Simulation summary

Calculations on CdRhSn in P4/nmm with r2SCAN meta-GGA yield a modulus of elasticity in shear of 30 GPa and a modulus of elasticity in tension of 80 GPa.

With r2SCAN meta-GGA, we obtain for Fe₂Gd₂I in P6₃/mmc a modulus of elasticity in shear of 20 GPa and a modulus of elasticity in tension of 50 GPa.

Calculations on Sr19O18(O2) in P4/n with r2SCAN meta-GGA yield a modulus of elasticity in shear of 47 GPa and a modulus of elasticity in tension of 118 GPa.

Calculations on GeIr₂Ni₃SbZn₄ in P3m1 with r2SCAN meta-GGA yield a modulus of elasticity in shear of 35 GPa and a modulus of elasticity in tension of 97 GPa.

Calculations on B₈CrRu in P2₁/c with r2SCAN meta-GGA yield a modulus of elasticity in shear of 226 GPa and a modulus of elasticity in tension of 528 GPa.

Calculations on C₂₇W₂₆ in P6̄m2 with r2SCAN meta-GGA yield a modulus of elasticity in shear of 263 GPa and a modulus of elasticity in tension of 642 GPa.

With r2SCAN meta-GGA, we obtain for C₈Hf₃Mo₄Ta in P6₃/mmc a modulus of elasticity in shear of 202 GPa and a modulus of elasticity in tension of 499 GPa.

With r2SCAN meta-GGA, we obtain for NiTiZn₂ in F4̄3m a modulus of elasticity in shear of 54 GPa and a modulus of elasticity in tension of 144 GPa.

Calculations on BaMnO₈P₂ in C2/m with r2SCAN+U yield a modulus of elasticity in shear of 52 GPa and a modulus of elasticity in tension of 127 GPa.

With r2SCAN meta-GGA, we obtain for Cl₂La₂O₇Ta₂ in C2/m a modulus of elasticity in shear of 44 GPa and a modulus of elasticity in tension of 113 GPa.

With r2SCAN meta-GGA, we obtain for Ge₆La₄Mg₇ in C2/m a modulus of elasticity in shear of 45 GPa and a modulus of elasticity in tension of 109 GPa.

Calculations on La₂O₂S₃Sn in Pnma with r2SCAN+rVV10 yield a modulus of elasticity in shear of 40 GPa and a modulus of elasticity in tension of 101 GPa.

Calculations on Ag₂NaO₄ in I4₁/a with r2SCAN meta-GGA yield a modulus of elasticity in shear of 16 GPa and a modulus of elasticity in tension of 43 GPa.

With r2SCAN meta-GGA, we obtain for GdAg18Rh5F36 in P-1 a modulus of elasticity in shear of 11 GPa and a modulus of elasticity in tension of 30 GPa.

With r2SCAN+D4, we obtain for CuGe₄Hf₃ScSe₁₂ in P2₁ a modulus of elasticity in shear of 17 GPa and a modulus of elasticity in tension of 43 GPa.

Calculations on B₂C₂Th in P4/mbm with r2SCAN meta-GGA yield a modulus of elasticity in shear of 146 GPa and a modulus of elasticity in tension of 353 GPa.

Calculations on Ge₂Ni₃Si in P2₁/c with GGA-PBEsol yield a modulus of elasticity in shear of 73 GPa and a modulus of elasticity in tension of 190 GPa.

With r2SCAN meta-GGA, we obtain for BeNbNi₆ in Pm3̄m a modulus of elasticity in shear of 100 GPa and a modulus of elasticity in tension of 259 GPa.

With r2SCAN meta-GGA, we obtain for AgBi2O4 in P4/ncc a modulus of elasticity in shear of 15 GPa and a modulus of elasticity in tension of 40 GPa.

Calculations on Cu₂GeSiZr₂ in I4mm with r2SCAN meta-GGA yield a modulus of elasticity in shear of 92 GPa and a modulus of elasticity in tension of 228 GPa.

Calculations on Ni₃Pt₂Rh in P2/m with r2SCAN meta-GGA yield a modulus of elasticity in shear of 97 GPa and a modulus of elasticity in tension of 255 GPa.

Calculations on Co₃SiW₂ Laves phase with GGA-PBEsol yield a modulus of elasticity in shear of 172 GPa and a modulus of elasticity in tension of 436 GPa.

Calculations on Zr25Te48 in P-31m with r2SCAN meta-GGA yield a modulus of elasticity in shear of 22 GPa and a modulus of elasticity in tension of 53 GPa.

With r2SCAN+U, we obtain for Ca₂O₇Ru₂ in Fd3̄m a modulus of elasticity in shear of 97 GPa and a modulus of elasticity in tension of 243 GPa.

Calculations on LiB24N24 in P2/m with r2SCAN+D4 yield a modulus of elasticity in shear of 98 GPa and a modulus of elasticity in tension of 239 GPa.

With r2SCAN+rVV10, we obtain for BeCdSiTe₄ in I4̄ a modulus of elasticity in shear of 19 GPa and a modulus of elasticity in tension of 48 GPa.

With r2SCAN meta-GGA, we obtain for C₄O₂Ti₉ in P3̄c1 a modulus of elasticity in shear of 100 GPa and a modulus of elasticity in tension of 258 GPa.

With r2SCAN meta-GGA, we obtain for KCa4Fe2TiSbO11 in P21 a modulus of elasticity in shear of 35 GPa and a modulus of elasticity in tension of 88 GPa.

Calculations on Cs₂Cu₁₀Na₁₀Pt₁₃ in C2/m with r2SCAN meta-GGA yield a modulus of elasticity in shear of 25 GPa and a modulus of elasticity in tension of 61 GPa.

Calculations on Ga₂S₂Si in R3m with r2SCAN+D4 yield a modulus of elasticity in shear of 25 GPa and a modulus of elasticity in tension of 61 GPa.

With r2SCAN meta-GGA, we obtain for ZrNi4Cd in F-43m a modulus of elasticity in shear of 81 GPa and a modulus of elasticity in tension of 211 GPa.

Calculations on LiVMoO6 in P-1 with r2SCAN meta-GGA yield a modulus of elasticity in shear of 37 GPa and a modulus of elasticity in tension of 95 GPa.